[TASK] Tl₂AgIrCl₆ (P3̄m1, #164): calculated electronic band gap = 2.6 eV
[HSE06] KCuH₂ (C2/m, #12): calculated electronic band gap = 2.2 eV
[LDA] TiHf₂NbC₄ (Pmm2, #25): V/N = 11 Å3/atom
[r2SCAN] PtPd₆Ag (Fm3̄m, #225), at the lattice parameters of PtPd₆Cu: DOS near E_F (about ±0.2 eV) = 1.360 states/eV per atom